Simulation summary

GW (G0W0@PBEsol) predicts that Rb2PdF2Br2 (Pmm2, orthorhombic) (at the lattice parameters of Rb2PdF2Cl2) has a computed direct band gap of 3.613 eV.
HSE06 hybrid DFT predicts that Ba3SiO (Imma, orthorhombic) (P = 1.5 GPa) has a computed direct band gap of 0.334 eV.